DFT results

formula & symmetry & system & theory & remark & result \\
\hline
MgRh2Si & P4/mmm & - & optB86b-vdW & - & D(E) averaged from about 0.4 eV below to about 0.4 eV above E_F 0.351 states/eV per atom \\
OsSi & Pm-3m & - & TPSS & - & D(E) averaged from about 0.4 eV below to about 0.4 eV above E_F 0.151 states/eV per atom \\
PuNiC2 & Amm2 & S substituting for C, 25% S & r2SCAN & doubtful: the average over energy may be far from the value at the Fermi level itself, and can even change the other way & D(E) averaged from about 0.4 eV below to about 0.4 eV above E_F 0.676 states/eV per atom \\
Ta7WC4 & Pm & Mo replacing Ta (site 5 of 7), 1/14 substitution & r2SCAN & - & D(E) averaged from about 0.4 eV below to about 0.4 eV above E_F 0.335 states/eV per atom \\
Ca2Rh & I4/mcm & neutral vacancy on the Ca sublattice, 24-atom host supercell & r2SCAN & - & D(E) averaged from about 0.4 eV below to about 0.4 eV above E_F 0.573 states/eV per atom \\
TaV2Si6 & C222 & neutral vacancy on the vanadium sublattice, 36-atom host supercell & HSE06 & - & D(E) averaged from about 0.4 eV below to about 0.4 eV above E_F 0.270 states/eV per atom \\
WVS2Se2 & Pm & - & SOGGA & - & D(E) averaged from about 0.4 eV below to about 0.4 eV above E_F 0.321 states/eV per atom; spin polarisation near the Fermi level -16.48 %; largest atomic spin magnetic moment 0.708 μ_B \\
NiCuAl & I4mm & - & r2SCAN & - & D(E) averaged from about 0.4 eV below to about 0.4 eV above E_F 0.441 states/eV per atom \\
Pd5Ag2 & C2/c & - & r2SCAN & - & D(E) averaged from about 0.4 eV below to about 0.4 eV above E_F 1.241 states/eV per atom \\
In2S (indium(I) sulfide) & R-3m & neutral vacancy on the In sublattice (3-fold site), 24-atom host supercell & LDA & - & D(E) averaged from about 0.4 eV below to about 0.4 eV above E_F 0.328 states/eV per atom \\
L11-ordered AuCu & - & Pt replacing Au, 1/16 substitution & PBEsol & - & D(E) averaged from about 0.4 eV below to about 0.4 eV above E_F 0.310 states/eV per atom \\
TiTaCo2Al4 & Pmm2 & - & r2SCAN & - & D(E) averaged from about 0.4 eV below to about 0.4 eV above E_F 0.465 states/eV per atom \\
BaPdBiSb & P21/m & neutral Pd vacancy, 32-atom cell & HSE06 & - & D(E) averaged from about 0.4 eV below to about 0.4 eV above E_F 0.344 states/eV per atom \\
SrMoF6 & Fm-3m & - & r2SCAN & doubtful: the average over energy may be far from the value at the Fermi level itself, and can even change the other way & D(E) averaged from about 0.4 eV below to about 0.4 eV above E_F 0.519 states/eV per atom \\
TaMoS3Se & Pmc2_1 & - & r²SCAN+D3(BJ) & - & D(E) averaged from about 0.4 eV below to about 0.4 eV above E_F 0.420 states/eV per atom \\
YIrBi & P31m & - & PBEsol & - & D(E) averaged from about 0.4 eV below to about 0.4 eV above E_F 0.481 states/eV per atom \\